Calculated properties

Sr2Ru2NiIrAs4 (C222) | PBEsol | lowest Γ-point phonon frequency excluding acoustic modes (imaginary reported as negative) 45.91 cm^-1
Mo2ReSSe5 (No. 8) | r²SCAN+D3(BJ) | lowest Γ-point phonon frequency excluding acoustic modes (imaginary reported as negative) 61.88 cm^-1